Simulation summary

Task: estimate the scalar-relativistic r²SCAN result for an isolated pair of neutral Cl and Pd atoms (lowest electronic state found, relative to the separate atoms) (remark: not checked against measurements).
Answer: interaction energy ΔE_int at 1.2 Å 40.51 eV, interaction energy ΔE_int at 1.3 Å 24.85 eV, interaction energy ΔE_int at 1.4 Å 14.68 eV, interaction energy ΔE_int at 1.5 Å 7.994 eV, interaction energy ΔE_int at 1.6 Å 3.627 eV and interaction energy ΔE_int at 1.8 Å -0.951 eV